First-principles data

ordered Cd₀.₄Hg₀.₂Zn₀.₄Se₀.₈S₀.₂ [Cm, No. 8]; Stillinger-Weber (force field); shear modulus (Hill average) 29.74 GPa; Young's modulus (Hill average) 77.17 GPa; highest zone-centre vibration of the computed cell 418.2 cm⁻¹; energy of mixing from Cd2HgZn2S5 and Cd2HgZn2Se5 in the Cm structure 2.044 meV/atom
MoTiZrHfSi₈ [P2, No. 3]; SevenNet-0 (machine-learned potential); shear modulus (Hill average) 47.50 GPa; Young's modulus (Hill average) 128.7 GPa; highest zone-centre vibration of the computed cell 335.1 cm⁻¹; energy of mixing from Zr2TiMoSi8 and Hf2TiMoSi8 in the P2 structure -0.198 meV/atom
NbSiC₂ [P3m1, No. 156]; SevenNet-l3i5 (machine-learned potential); shear modulus (Hill average) 58.55 GPa; Young's modulus (Hill average) 159.4 GPa; elastic constant C11 291.3 GPa; elastic constant C12 122.9 GPa; elastic constant C13 154.3 GPa; elastic constant C33 286.8 GPa
Ga₂MnTi [Pmmm, No. 47]; MACE-MPA-0 (machine-learned potential); shear modulus (Hill average) 57.45 GPa; Young's modulus (Hill average) 147.5 GPa; Poisson's ratio (Hill average) 0.283; longitudinal speed of sound in a polycrystal 5.283 km/s; transverse speed of sound in a polycrystal 2.904 km/s; elastic Debye temperature 392.9 K
ordered AlAs₀.₇₅Sb₀.₂₅ [Pmm2, No. 25]; PBEsol; shear modulus (Hill average) 36.25 GPa; Young's modulus (Hill average) 92.06 GPa; Poisson's ratio (Hill average) 0.270; Vickers hardness (empirical estimate) 5.474 GPa; longitudinal speed of sound in a polycrystal 5.455 km/s; transverse speed of sound in a polycrystal 3.062 km/s
rock salt CaSe [Fm-3m, No. 225]; PBEsol; shear modulus (Hill average) 34.69 GPa; Young's modulus (Hill average) 85.16 GPa; elastic constant C11 118.6 GPa; elastic constant C12 18.83 GPa; elastic constant C44 27.10 GPa; Poisson's ratio (Hill average) 0.228
Zn₄NiCu₃ [I4/mmm, No. 139]; PET-OMat-S (machine-learned potential); shear modulus (Hill average) 38.43 GPa; Young's modulus (Hill average) 104.2 GPa; highest zone-centre vibration of the computed cell 240.2 cm⁻¹; Poisson's ratio (Hill average) 0.356; longitudinal speed of sound in a polycrystal 4.533 km/s; transverse speed of sound in a polycrystal 2.146 km/s
ordered Zn₀.₅Cd₀.₅In₂O₄ [F-43m, No. 216]; MACE-MPA-0 (machine-learned potential); shear modulus (Hill average) 49.42 GPa; Young's modulus (Hill average) 131.6 GPa; highest zone-centre vibration of the computed cell 596.1 cm⁻¹; energy of mixing from ZnIn2O4 and CdIn2O4 in the Fd-3m structure 7.820 meV/atom; Poisson's ratio (Hill average) 0.332; longitudinal speed of sound in a polycrystal 5.476 km/s
PdPtGeSi [Pmc2₁, No. 26]; PET-MAD-S 1.6 (machine-learned potential); shear modulus (Hill average) 58.63 GPa; Young's modulus (Hill average) 155.4 GPa; Poisson's ratio (Hill average) 0.326; longitudinal speed of sound in a polycrystal 4.605 km/s; transverse speed of sound in a polycrystal 2.342 km/s; elastic Debye temperature 312.6 K
ordered RbO₃I₀.₅Br₀.₅ [R3m, No. 160]; SevenNet-l3i5 (machine-learned potential); shear modulus (Hill average) 9.34 GPa; Young's modulus (Hill average) 23.72 GPa; elastic constant C11 36.29 GPa; elastic constant C12 13.00 GPa; elastic constant C13 11.11 GPa; elastic constant C33 19.29 GPa
AlInO₃ [R32, No. 155]; PBEsol; shear modulus (Hill average) 90.11 GPa; Young's modulus (Hill average) 235.2 GPa; elastic constant C11 355.2 GPa; elastic constant C12 169.9 GPa; elastic constant C13 121.3 GPa; elastic constant C33 293.7 GPa
cubic AlAs; GFN1-xTB (tight binding); shear modulus (Hill average) 27.48 GPa; Young's modulus (Hill average) 72.56 GPa; elastic constant C11 90.25 GPa; elastic constant C12 55.74 GPa; elastic constant C44 37.54 GPa; Poisson's ratio (Hill average) 0.320 [measured: shear modulus 42.4 GPa, Young's modulus 116 GPa, C11 119.3 GPa (zinc blende, 300 K), C12 57 GPa, C44 59.5 GPa (zinc blende, 300 K), Poisson's ratio 0.3 (zincblende)]
Sc₄Sb₃AsSe₈Te₄ [R3m, No. 160]; PET-OMAD-S+D3(BJ) (machine-learned potential); shear modulus (Hill average) 32.71 GPa; Young's modulus (Hill average) 81.39 GPa; elastic constant C11 91.15 GPa; elastic constant C12 26.26 GPa; elastic constant C13 37.94 GPa; elastic constant C33 91.44 GPa
TiGe₂O₆ [C2, No. 5]; MACE-MPA-0 (machine-learned potential); shear modulus (Hill average) 19.80 GPa; Young's modulus (Hill average) 46.78 GPa; highest zone-centre vibration of the computed cell 861.9 cm⁻¹; Poisson's ratio (Hill average) 0.181; longitudinal speed of sound in a polycrystal 3.946 km/s; transverse speed of sound in a polycrystal 2.462 km/s
ordered Mg₀.₅Zn₀.₅SiO₃ [R3, No. 146]; SevenNet-0 (machine-learned potential); shear modulus (Hill average) 87.59 GPa; Young's modulus (Hill average) 225.8 GPa; elastic constant C11 396.1 GPa; elastic constant C12 147.9 GPa; elastic constant C13 69.88 GPa; elastic constant C33 282.8 GPa
ordered Mg₀.₂₅Cd₀.₂₅Zn₀.₅O [Pm, No. 6]; SevenNet-0+D3(BJ) (machine-learned potential); shear modulus (Hill average) 32.08 GPa; Young's modulus (Hill average) 88.54 GPa
ordered In₀.₄Ga₀.₂Al₀.₄P₀.₂As₀.₈ [Cm, No. 8]; PET-OMAD-S (machine-learned potential); shear modulus (Hill average) 31.44 GPa; Young's modulus (Hill average) 80.83 GPa; highest zone-centre vibration of the computed cell 404.6 cm⁻¹; energy of mixing from In3Al2PAs4 and Ga3Al2PAs4 in the Cm structure 5.813 meV/atom
ordered InP₀.₇₅Sb₀.₂₅ [P-43m, No. 215]; PET-MAD-S 1.6 (machine-learned potential); shear modulus (Hill average) 26.36 GPa; Young's modulus (Hill average) 68.76 GPa; elastic constant C11 81.42 GPa; elastic constant C12 47.01 GPa; elastic constant C44 35.09 GPa; Poisson's ratio (Hill average) 0.304
Sc₂YN₃ [Immm, No. 71]; PET-OMat-S (machine-learned potential); shear modulus (Hill average) 133.8 GPa; Young's modulus (Hill average) 319.7 GPa
SnGeSi₁₀ [Cm, No. 8]; PET-MAD-S 1.6 (machine-learned potential); shear modulus (Hill average) 50.51 GPa; Young's modulus (Hill average) 125.4 GPa; Poisson's ratio (Hill average) 0.241; Vickers hardness (empirical estimate) 7.627 GPa
Cd3ZnTe2Se2 [Cmm2]; PET-OMAD-S (machine-learned potential); shear modulus (Hill average) 16.22 GPa; Young's modulus (Hill average) 43.68 GPa; highest zone-centre vibration of the computed cell 186.4 cm⁻¹; energy of mixing from Cd3ZnTe4 and Cd3ZnSe4 in the P-43m structure 15.82 meV/atom; Poisson's ratio (Hill average) 0.346; longitudinal speed of sound in a polycrystal 3.466 km/s
SnMgN₂ [P3m1, No. 156]; PET-OMAD-S (machine-learned potential); shear modulus (Hill average) 59.52 GPa; Young's modulus (Hill average) 153.6 GPa; elastic constant C11 221.8 GPa; elastic constant C12 96.66 GPa; elastic constant C13 65.64 GPa; elastic constant C33 203.9 GPa
Fe₄CoMnO₈ [F-43m, No. 216]; rigid-ion Morse (force field); shear modulus (Hill average) 62.77 GPa; Young's modulus (Hill average) 167.8 GPa; highest zone-centre vibration of the computed cell 845.2 cm⁻¹; energy of mixing from CoFe2O4 and MnFe2O4 in the Fd-3m structure 2.609 meV/atom; Poisson's ratio (Hill average) 0.337; longitudinal speed of sound in a polycrystal 6.980 km/s
ZnCdSn2O6 [Cm]; MACE-MPA-0 (machine-learned potential); shear modulus (Hill average) 54.02 GPa; Young's modulus (Hill average) 137.2 GPa; highest zone-centre vibration of the computed cell 668.0 cm⁻¹; Poisson's ratio (Hill average) 0.270; longitudinal speed of sound in a polycrystal 5.239 km/s; transverse speed of sound in a polycrystal 2.940 km/s
Ag₂Li [P2/m, No. 10]; MACE-MPA-0 (machine-learned potential); shear modulus (Hill average) 16.25 GPa; Young's modulus (Hill average) 43.86 GPa
ordered Ta₀.₂₅Nb₀.₇₅ [Fm-3m, No. 225]; PET-OMAD-S (machine-learned potential); shear modulus (Hill average) 20.84 GPa; Young's modulus (Hill average) 59.81 GPa; highest zone-centre vibration of the computed cell 206.1 cm⁻¹; energy of mixing from Nb and Ta in the Im-3m structure 4.155 meV/atom
ordered ScAl₀.₅Ga₀.₅O₃ [R3, No. 146]; PBEsol; shear modulus (Hill average) 87.45 GPa; Young's modulus (Hill average) 227.3 GPa; highest zone-centre vibration of the computed cell 664.9 cm⁻¹; energy of mixing from ScAlO3 and ScGaO3 in the R3c structure 4.618 meV/atom; Poisson's ratio (Hill average) 0.300; longitudinal speed of sound in a polycrystal 8.151 km/s
ordered AlAs₀.₇₅P₀.₂₅ [P-43m, No. 215]; PET-MAD-S 1.6+D3(BJ) (machine-learned potential); shear modulus (Hill average) 41.80 GPa; Young's modulus (Hill average) 105.2 GPa; highest zone-centre vibration of the computed cell 399.5 cm⁻¹; energy of mixing from AlP and AlAs in the F-43m structure 5.061 meV/atom; Poisson's ratio (Hill average) 0.258; Vickers hardness (empirical estimate) 6.311 GPa
SnTiSe₄O₁₂ [P-1, No. 2]; MACE-MPA-0 (machine-learned potential); shear modulus (Hill average) 18.75 GPa; Young's modulus (Hill average) 48.04 GPa; highest zone-centre vibration of the computed cell 816.6 cm⁻¹; energy of mixing from TiSe2O6 and SnSe2O6 in the P21/c structure 0.468 meV/atom
ordered Al₀.₅In₀.₅As₀.₂₅Sb₀.₇₅ [Amm2, No. 38]; PBEsol (remark: doubtful); shear modulus (Hill average) 22.26 GPa; Young's modulus (Hill average) 58.26 GPa; Poisson's ratio (Hill average) 0.308; Vickers hardness (empirical estimate) 3.362 GPa; longitudinal speed of sound in a polycrystal 4.012 km/s; transverse speed of sound in a polycrystal 2.111 km/s
LiFe6Si4 [R-3m]; PET-OMat-S (machine-learned potential); shear modulus (Hill average) 73.21 GPa; Young's modulus (Hill average) 193.7 GPa; elastic constant C11 309.3 GPa; elastic constant C12 159.7 GPa; elastic constant C13 93.76 GPa; elastic constant C33 331.4 GPa
TaRbCs₂O₈ [I-42m, No. 121]; LDA; shear modulus (Hill average) 12.95 GPa; Young's modulus (Hill average) 35.07 GPa; elastic constant C11 83.86 GPa; elastic constant C12 27.87 GPa; elastic constant C13 21.12 GPa; elastic constant C33 58.78 GPa